a free-standing (001) slab of monoclinic (P21/c) ZrO2 with 6 cation layers (1 O replaced by 2 F apiece on each surface per 27 Å² cell) was studied in r2SCAN+rVV10 (remark: not checked against measurements), where its surface stress along the 5.13 Å cell edge (tensile positive) equals 1.23 N/m, its in-plane surface stress normal to the 5.13 Å lattice vector (positive = tensile) equals 0.59 N/m and its absolute off-diagonal component of the surface stress tensor, with one axis along the 5.13 Å cell edge equals 1.10 N/m.